Calculated properties

* Y2O3 glass, reaction Y-O + HBr → Y-Br + H-O of one molecule with one Y-O bond, at a typical 2.45 Å Y–O bond (attacked Y with CN = 7 to O, leaving O bound to 4 Y, angles 88°, 91° and 141° to the bond), bare site without the molecule: r2SCAN+rVV10 (remark: a learned potential made the glass) QTAIM charge of the attacked Y center 2.19 e, net atomic charge of the leaving O from Bader analysis -1.46 e
* amorphous In-Ga-Zn oxide (In:Ga:Zn = 3:1:2), O atom (bonded to 1 In, 1 Ga and 1 Zn; 2.73 Å from the defect) at an O vacancy (charge 0; the missing O was bonded to 3 In and 1 Ga; nearest metals In at 1.9 Å, In at 2.1 Å, In at 2.3 Å, Ga at 2.9 Å and Zn at 3.3 Å): r2SCAN (remark: such values missed their lab check; a learned potential made the glass) electric quadrupole coupling constant C_Q of the O-17 nucleus 4.20 MHz, EFG tensor asymmetry 0.35
* phenol adsorbed on bare Si(100), with buckled dimers (p(2×2)), undissociated, 0.85 molecules/nm²: r2SCAN+rVV10 change in vacuum level on adsorption -0.83 eV
* luzonite Ga3AlAs4 (space group P-43m), interstitial Pt, an ordered alloy, in the growth that favours it most, with chemical potentials relative to the elements of -1.24 eV for Pt: r2SCAN with HSE06 band edges (remark: a lower state may be missing; an unsure finite-size correction; not checked against measurements) defect formation energy ΔH_D,q (q = +3, E_F = E_V) 3.64 eV
* baddeleyite-type HfO2, Y(Hf)-N(O) complex, charge +3, spin 1/2, on the O site with 3 Hf at a mean 2.08 Å, about C1 symmetry, nucleus: Y with 6 O at 2.11 to 2.30 Å and 1 N at 2.95 Å, part of the defect, 2.95 Å from the atom with the most spin: HSE06 spin density integrated over the atom's Voronoi cell -0.001 electrons, p contribution to the site's PAW-sphere spin magnetisation -0.001 electrons, integrated d spin density inside the atomic PAW sphere -0.001 electrons
* monoclinic ZrO2, Se(O), charge -1, spin 1/2, on the O site with 3 Zr at a mean 2.09 Å, about C1 symmetry, nucleus: Zr with 7 O at 2.06 to 2.29 Å, 3.13 Å from the atom with the most spin: HSE06 (remark: hardly checked against measurements for such a metal; much of the isotropic part may be the PAW potential's error; the isotropic part is numerically unsure by about 3 MHz; the orbital term is left out, and may be large; the isotropic part lacks core polarization) isotropic ⁹¹Zr HFCC 33.3 MHz
* hydroxylated α-Al2O3(0001) slab carrying 15.3 bridging OH groups per square nanometer of surface, surface O atom (bonded to H and 2 Al, and to Ta of the adsorbate; donating 2 H bonds to O; 0.2 Å above the adsorbate-free surface's top heavy atom) beside intact adsorbed Ta(NtBu)(NMe2)3, adsorbate coverage of 0.73 per nm²: r2SCAN+rVV10 bonded O–H distance 0.98 Å, minimum O–Al bond length 1.88 Å, O-Al bond length (max) 2.11 Å, d(O–Ta_ads) 2.60 Å, shortest donated H···O hydrogen-bond length 2.03 Å
* surface step HCOOH* + Cl* → HCOO* + HCl* on an Rh(211) slab carrying 5.6 preadsorbed Cl atoms per nm², slab area 1.07 × 10⁻¹⁴ cm² per cell: rev-vdW-DF2 (remark: this method missed its lab check on clean surfaces' barriers; the saddle has no imaginary mode on a rigid slab) activation energy E_a (reference: reactants adsorbed separately) 0.55 eV, activation energy of the reverse reaction from the separately adsorbed products 0.17 eV, difference in gas-referenced transition-state energy between the covered and clean surfaces (covered − clean) 1.04 eV
* bare InP(110) following fluorine adsorption, 16.3 × 10¹⁴ cm⁻² F added, removal of one surface atom as InF(g), periodic surface cell, 1.47 nm² in area: r2SCAN+rVV10 (remark: not checked against measurements; a rebuilt layer, which a real surface needn't reach; an upper bound) E_removal (easiest site found, any ligands from the surface) 4.35 eV
* elementary step NbF5(ads) + Si(ads) → NbF4(ads) + SiF(ads) on Si-terminated NbSi2(10-12) at a precoverage of 13.7 Si nm⁻², slab area 1.53 × 10⁻¹⁴ cm² per cell: rev-vdW-DF2 (remark: this method missed its lab check on clean surfaces' barriers; the layer has a lower arrangement that the search missed; the surface itself rearranges) difference in gas-referenced transition-state energy between the covered and clean surfaces (covered − clean) 0.03 eV
* O vacancy near the interface of SiO2 on Si0.5Ge0.5(001) strained to Si, 5.7 Å into the amorphous SiO2 from interface 1, total charge 0, reaction: Si-Si + HF → Si-F + H-Si: RPBE (remark: one path at one site in one model; not checked against measurements) E_TS relative to neutral site + HF(g) 1.88 eV, energy change from the isolated neutral site and gaseous HF to the final state -1.16 eV
* hexagonal La2O3 (space group P-3m1), Fe on La's site, charge +3, spin 2, about C1 symmetry, nucleus: Fe with 4 O at 1.70 to 1.73 Å, part of the defect and with the most spin: r2SCAN on HSE06 geometries (remark: transition-metal guests' couplings missed their lab check; this charge is never the stable one; a lower, rearranged state exists; the orbital term is left out, and may be large) A_iso(⁵⁷Fe) -8.87 MHz, ⁵⁷Fe dipolar hyperfine parameter A_dip (A∥ = A_iso + 2A_dip) -1.37 MHz
* α-cristobalite SiO2(101) with a single-silanol surface concentration of 4.9 × 10¹⁴ cm⁻², reaction O-SiMe2Cl* + NH3 → O-SiMe2(NH2)* + HCl (co-reactant's ligand exchange; following O-H* + SiMe2Cl2 → O-SiMe2Cl* + HCl; the grafted Si is bonded to one O of the surface), simulation box cross-sectional area: 1.63 nm2: HSE06-D3(BJ)//r2SCAN+rVV10 with a ωB97M-V cluster correction (remark: r2SCAN+rVV10 missed its lab check on barriers; a higher saddle may lie on the way) activation energy from the adsorbed state 0.86 eV, transition state energy E_TS referenced to the non-interacting reactants 0.18 eV, reverse barrier from an intermediate 0.64 eV, overall energy barrier including desorption (largest rise from any state to a subsequent one) 1.07 eV
* Si DB (N_3 back-bonds) with added Cl, Si3N4 on polar Al0.25Ga0.75N, near-interface, 1.0 Å into amorphous Si3N4 from interface 2 (N face, (000-1), of Al0.25Ga0.75N): HISS (remark: one site in one model; the site was built around H, so may be tight; a lower structure may be missing; not checked against measurements) E_bind of Cl (isolated-atom reference, positive = stable against loss of the atom), same charge 0 with and without the atom 3.89 eV, Cl binding energy E_b (free-atom reference, E_F at the Al0.25Ga0.75N VBM, positive = bound) 0.32 eV, Cl binding energy E_b (free-atom reference, positive if bound, E_F at Al0.25Ga0.75N midgap) 2.62 eV, binding energy relative to an isolated Cl atom with the Fermi level at the conduction band minimum of Al0.25Ga0.75N (positive = bound) 3.32 eV
* ordered Hf0.5Zr0.5O2 (space group Pc), Si(Hf)-La(Zr) complex, polar orthorhombic phase, Hf and Zr in alternate (001) planes, charge -1, atom: Zr with 8 O at 2.01 to 2.38 Å, 3.5 Å from the defect: r2SCAN ΔSCF (remark: such values missed their lab check, which had only other elements) E_B(Zr 3d) − E_B(Zr 3d, perfect crystal) 0.03 eV, Zr 3d initial-state CLS vs. defect-free bulk 0.09 eV, final-state contribution to the Zr 3d core-level shift relative to the perfect crystal -0.06 eV
* BCl3 adsorbed on hydroxylated tetragonal SrTiO3(001), SrO-ended, with 3.3 OH that bridge two Sr and 3.3 lattice OH per nm², coverage 0.83 per nm², reacted: split into BCl2 (on O and Sr) and Cl (on Sr), 1 B-Cl bond opened: ωB97M-V//r2SCAN+rVV10 (remark: not checked against measurements; the real surface's reconstruction is left out; the surface is metastable, as it has a lower form; other products may be lower) reactive adsorption energy from the gas (negative if exothermic) -3.51 eV
* (2×2)-O_hcp/Ru(0001) at θ_O = 0.25, N atom (bonded to 2 C and Hf; N-C 1.40 to 1.46 Å, N-Hf 2.11 Å; one of 3 alike) of intact adsorbed Hf(NEt2)4, adsorbate coverage of 0.57 per nm²: PBEsol ΔSCF on r2SCAN+rVV10 geometries (remark: its lab check passed, but had no case like this) N 1s binding energy (referenced to the Fermi level, calibrated to one measured line) 397.43 eV
* wurtzite AlN with Mg on 25% of the cation sites and Hf on 25% of the cation sites, with the dopants filling whole columns along c, stress-free, Al24Mg12Hf12N48 cell: HSE06 (remark: the same calculation in r2SCAN+rVV10 missed its lab check) ε_∞,⊥ 4.72, extraordinary component of the high-frequency dielectric tensor, E ∥ c 5.04
* InGaZnO4 in the amorphous phase, O atom (bonded to 3 In and 1 Zn; 3.11 Å from the defect) at an O vacancy holding one H (charge -1; as H on metal; the missing O was bonded to 1 In and 2 Ga; nearest metals Ga at 1.7 Å, Ga at 1.8 Å, In at 2.4 Å, Zn at 2.8 Å and Zn at 3.2 Å): HSE06 on r2SCAN geometries (remark: such values missed their lab check; a learned potential made the glass; metals trap two of the electrons, and in HSE06 such forms are almost never as stable as charge +1) electric quadrupole coupling constant C_Q of the O-17 nucleus -2.53 MHz
* CH3OH* decomposition to CH2OH* + H* over Ir(111) in the presence of coadsorbed ethylcyclopentadienyl (EtCp) at 1.9 nm⁻², slab area 1.61 × 10⁻¹⁴ cm² per cell: r2SCAN+rVV10//rev-vdW-DF2 (remark: the same calculation in rev-vdW-DF2 missed its lab check on clean surfaces' barriers) activation energy (E_a) relative to the adsorbed reactant state 0.68 eV, activation energy of the reverse reaction from the separately adsorbed products 0.80 eV
* a-InGaO (In:Ga = 2:1), O atom (bonded to 3 In; 2.75 Å from the defect) at interstitial H (charge -1; as a hydroxyl; nearest metals Ga at 2.5 Å, In at 2.6 Å, In at 2.7 Å, Ga at 2.8 Å and In at 3.5 Å): r2SCAN (remark: such values missed their lab check; a learned potential made the glass; it may ionize in a larger cell; metals trap two of the electrons, and in HSE06 such forms are almost never as stable as charge +1) electric quadrupole coupling constant C_Q of the O-17 nucleus 4.21 MHz, EFG tensor asymmetry 0.39
* bare Mo(110), band of the antisymmetric C-H stretch of CH3 bonded to In and Mo (one mode per cell) at the reacting site after the step InMe3 → InMe2* + Me*, 1.1 nm² cell: PBEsol (remark: such values missed their lab check in r2SCAN+rVV10; the product may have lower forms) wave number (harmonic) 3035 1/cm
* HF-induced splitting of Hf(OH)3-OHf(OH)3 (HfO2 model cluster) at its Hf–O bond under aqueous conditions, 1 additional explicit water molecule(s), 1 M etchant, pathway starting with coordination of the new group to the metal: ωB97M-V/SMD//B3LYP-D4 (remark: this method missed its lab check; includes the metal's uptake of water; the metal may hold too few waters; forms with a further bridge, which can be much lower, were left out) ΔE_elec of the product complex vs. separated reactants -96.1 kJ mol⁻¹
* 6-cation-layer rutile (P42/mnm) GeO2(110) slab in vacuum, 2×1 cell, bare, doped with 2 N for O and 1 O vacancy per 36 Å² cell, dopants in the middle layers: one-shot HSE06 on r2SCAN+rVV10 orbitals and geometries (remark: not checked against measurements) E_sol (NH3 in, H2O out) 2.288 eV per N